DFT results

Formula, Space group, System, Theory, Remark, Result
tetragonal Zr₂CaSrO₆, I4̄2m, -, DFT (PBEsol), -, orientationally averaged effective hole mass (harmonic average) 0.956 m0
monoclinic ZrHfO₄, P2₁/m, in the unit cell of HfTiO₄, r2SCAN meta-GGA, without LO-TO splitting, maximum zone-center phonon frequency (no LO-TO splitting) 913 cm^-1
orthorhombic Zn₂Mg₂TeSe₃, Fmm2, -1.5% isotropic strain within the (001) plane, PBE+D3(BJ), -, CBM effective mass 0.14 m0
cubic Pd₇Fe₁₆Ho₆, Fm3̄m, -, DFT (PBE), -, cell parameter a 12.35 angstrom